First-principles data

[r²SCAN+rVV10 shifted to the HSE06 gap] Na₂AgPaBr₈ (P2/m): refractive index at 589 nm in a direction 37° from the a axis = 1.94, principal refractive index at 589 nm (axis inclined 41° to c) = 2.00, RI at 589 nm (along b) = 2.18
[r²SCAN+rVV10] SrGa₄Te₇ (Pmn2₁): effective hole mass parallel to b = 0.36 m_0, c-axis hole mass mh,c = 2.3 m_0, hole mass along the a-axis = 2.4 m_0
[DFT-r2SCAN] Sr₃CaNp₂N₆ (C2/m): electron effective mass at 4° from the normal to the ab plane = 0.57 m_0, electron effective mass me* along the b direction = 0.69 m_0, conduction-band effective mass at 4° from the a axis = 1.6 m_0
[r²SCAN+rVV10] LiBa2GaS4 (P21/m): energy separation between the two highest valence bands = 0.12 eV
[r²SCAN+rVV10] Rb₆Sn₂S₇ (P2₁2₁2₁): Rb 4p orbital occupancy per atom = 6.0, VBM-referenced center of mass of the occupied Rb 4p partial DOS = -10.02 eV, Sn 5s orbital occupancy per atom = 1.1, VBM-referenced center of mass of the occupied Sn 5s partial DOS = -7.72 eV, Sn 5p orbital occupancy per atom = 2.1, S 3p orbital occupancy per atom = 5.0
[r²SCAN+U] CsPuIrO6 (C2/m): size of the spin moment per iridium atom with spin-orbit interaction included = 0.64 Bohr magnetons, total spin magnetic moment with spin-orbit coupling = 0.77 μB per formula unit
[DFT-r2SCAN] Ca₂AgGe₂Si (Fmmm): Ag 4d orbital occupancy per atom = 9.8, centroid of the occupied Ag 4d PDOS (EF = 0) = -5.80 eV, Ge 4s orbital occupancy per atom = 1.4, centroid of the occupied Ge 4s PDOS (EF = 0) = -9.19 eV, Ge 4p orbital occupancy per atom = 3.5, centroid of the occupied Ge 4p PDOS (EF = 0) = -3.11 eV
[r²SCAN+rVV10] ZrTeSeS (P21/m): main component Vzz of the EFG tensor at Se = 32.4 ×10²¹ V/m², selenium electric field gradient (EFG) asymmetry parameter = 0.02, main component Vzz of the EFG tensor at S = 1.57 ×10²¹ V/m², sulfur electric field gradient (EFG) asymmetry parameter = 0.99, S quadrupolar coupling constant CQ (absolute value) = 2.64 MHz, highest NQR transition frequency for S = 1.52 MHz
[DFT-r2SCAN] Hf₂Pt₉In (P4/mmm): CIELAB lightness L* = 82, CIE a* = 0.00, b* value = 1, metric chroma C*ab = 1
[r²SCAN+rVV10] Y3Bi2Te (P-3m1): imaginary dielectric function ε2 (interband only) at 0.5 eV = 3.1, imaginary dielectric function ε2 (interband only) at 0.75 eV = 0.92, imaginary dielectric function ε2 (interband only) at 1 eV = 1.8, imaginary dielectric function ε2 (interband only) at 1.25 eV = 4.0, imaginary dielectric function ε2 (interband only) at 1.5 eV = 4.7, imaginary dielectric function ε2 (interband only) at 2 eV = 8.7
[r²SCAN+rVV10] Rb₂KAgO (P4/mmm): me* (DOS) = 0.63 m_0, 300 K effective density of conduction-band states NC = 1.3e+19 cm⁻³, energy distance from the lowest conduction band to the next = 1.88 eV, hole mass = 1.6 m_0, mh* (DOS) = 5.7 m_0, NV (300 K) = 3.4e+20 cm⁻³
[r²SCAN+rVV10] CsInPo2 (I4/mcm): me* (DOS) = 0.49 m_0, 300 K effective density of conduction-band states NC = 8.6e+18 cm⁻³, energy distance from the lowest conduction band to the next = 1.08 eV, hole mass = 0.86 m_0, mh* (DOS) = 1.7 m_0, NV (300 K) = 5.4e+19 cm⁻³
[r²SCAN+rVV10] C₅H₅AgO₄ (P2₁): average volume of silver atoms by Bader partitioning = 20.3 Å³, average volume of hydrogen atoms by Bader partitioning = 6.1 Å³, average volume of carbon atoms by Bader partitioning = 6.7 Å³, average volume of oxygen atoms by Bader partitioning = 15.5 Å³
[DFT-r2SCAN] Ti6CoP2 (P-62m): C11 = 289 GPa, C12 = 108 GPa, C13 = 101 GPa, C33 = 225 GPa, C44 = 109 GPa
[DFT-r2SCAN] CaTaIr₂Al (I-4m2): plasma frequency ωp = 3.60 eV, square root of the mean-square Fermi velocity = 3.64 ×10⁵ m/s, ρ·λ = 14.9 ×10⁻¹⁶ Ω m², min. plasma freq. = 3.46 eV, highest plasma frequency ωp in any direction = 3.85 eV, resistivity × MFP along the best axis = 13.0 ×10⁻¹⁶ Ω m²
[r²SCAN+rVV10] TaMoS₄ (Pm): volume per atom = 19 Å³ per atom